DFT results

1. GaMgPd$_{2}$ (#225): PBE volume 15 Å³ per atom
2. Cl$_{5}$Cs$_{2}$NbSe (#107): HSE06 theoretical band gap 2.8 eV
3. F$_{7}$GeLiMn (#3): HSE06 theoretical band gap 3.9 eV
4. GeMnPt$_{3}$ (#129): PBE net magnetic moment 0.0 μB per atom
5. C$_{2}$NTa$_{3}$ (#160): r2SCAN density 14.56 g/cm³, energy above competing phases 66 meV/atom, cohesive energy 8.16 eV/atom, states at Fermi level 0.22 per eV per atom
6. calcite-type BCrO$_{3}$: r2SCAN+U lowest optical vibration at Γ 274 cm⁻¹, highest vibration at Γ, without the longitudinal shift 1263 cm⁻¹
7. Gd2Ru3Ir (P63/mmc): r2SCAN largest atomic moment 7.15 μB, magnetisation 1.42 T, size of the spin polarisation at Fermi level 12 %
8. CuH$_{3}$Sr (#221): r2SCAN theoretical band gap 0.0 eV
9. BaH$_{4}$Mg (#63): HSE06 theoretical band gap 3.3 eV
10. ClCrMnS$_{2}$ (#62): r2SCAN net magnetic moment 0.4 μB per atom
11. Co$_{2}$Hf$_{6}$Ni$_{7}$Sc$_{4}$ (#2): r2SCAN formation energy -0.4 eV per atom
12. LiAgF3 (Pnma): r2SCAN density 4.35 g/cm³, energy above competing phases 66 meV/atom, cohesive energy 3.42 eV/atom
13. ordered Cs$_{0.5}$Li$_{0.5}$Br$_{0.5}$Cl$_{0.5}$ (#63): r2SCAN+rVV10 formation energy -2.1 eV per atom
14. MoNbO$_{7}$Sc (#146): r2SCAN formation energy -2.8 eV per atom
15. Rb2FeO2 (I4/mmm): r2SCAN formation energy -1.3 eV per atom
16. CsN$_{2}$Nb (#227): PBE formation energy -0.8 eV per atom